DFT results

Zn4CdMgO6 (P3) by PBE => electron effective mass 0.17 m_e
NbTaTiC3 (I4mm), (110) surface, t_film = 8.8 Å by PBEsol => mean distance to the nearest neighbour 2.105 Å, distance between the film's outermost nuclei 6.699 Å, shortest distance between two atoms 2.035 Å
Sc, (111) surface slab, thickness ~8 Å, Zr replacing the outermost Sc atoms by LDA => density of states within about 0.2 eV of the Fermi level 2.162 states/eV per atom
In2B2N2AsP (Pm) by PET-OMat-S (machine-learned potential) => energy of mixing from InBNP and InBNAs in the P3m1 structure 0.023 meV/atom
Nb4GaSe8 (F-43m), neutral Ga on the Nb site (Ga_Nb), 26-atom host supercell, chemical potentials taken from the elemental phases by MACE-MPA-0 (machine-learned potential) => formation energy 1.3 eV
NbSi2C3 (P3m1), (11-20) surface, t_film = 6.3 Å by LDA (remark: doubtful: it includes the strain energy of another functional's geometry) => surface energy 2.4 J/m2
ordered Sn0.5Ge0.5Se0.5Te0.5 (Pmc21), 2D sheet, 1 monolayer by r2SCAN (remark: doubtful: it includes the strain energy of another functional's geometry) => formation energy -0.1 eV/atom
BaSi (Cmcm) by SCAN (remark: doubtful) => mean Fermi velocity 2.768 10⁵ m/s
BaSrNb2O6 (P4/mmm), neutral Sr interstitial, 30-atom cell, from the pure elements by WC (remark: doubtful: it includes the strain energy of another functional's geometry) => formation energy 6.3 eV
In2NP (R3m), (11-20) surface, t_film = 5.7 Å by PBEsol => mean distance to the nearest neighbour 2.213 Å, distance between the film's outermost nuclei 4.675 Å, shortest distance between two atoms 2.071 Å
IrO2, (100) surface slab, thickness ~11 Å, Se replacing the outermost O atoms by PBE => density of states within about 0.2 eV of the Fermi level 0.683 states/eV per atom
ordered InP0.4As0.2Sb0.4 (R3m), (11-20) surface, t_film = 6.5 Å by r2SCAN => mean distance to the nearest neighbour 2.628 Å, distance between the film's outermost nuclei 5.253 Å, shortest distance between two atoms 2.518 Å